Calculated properties

Compound  System  Method  Remark  ¹⁷O QCC (C_Q) [MHz]
InGaZnO4 (amorphous, low density, 5.24 g/cm³)  O atom (bonded to 1 In and 3 Zn; 3.98 Å from the defect) at an O vacancy holding two H (charge +2; as one H on metal and a hydroxyl; the missing O was bonded to 2 Ga and 1 Zn; nearest metals Ga at 1.7 Å, Ga at 1.9 Å, In at 4.0 Å, Ga at 4.0 Å and Zn at 4.2 Å)  HSE06 on r2SCAN geometries  such values missed their lab check; a learned potential made the glass  -1.91